DFT (PBEsol) gives the band of the antisymmetric B-H stretch of BH2 bonded to two Ge (one mode per cell) at the reacting site after the step BH3(g) + H* → BH2* + H2(g) (at a surface Ge atom next to Ge) on H:Si(001)-2×1 (2.4 nm² cell) (remark: not checked against measurements; the product may have lower forms) an IR intensity per cell with the field normal to the surface of 0.0 km/mol.